{"formula": "La4SeSI4", "sg": "#166", "xc": "r2SCAN+D4", "mass density [g/cm³]": 5.50, "energy above the lowest-energy combination of other phases [meV per atom]": 2, "DOS at EF [per eV per atom]": 0.31}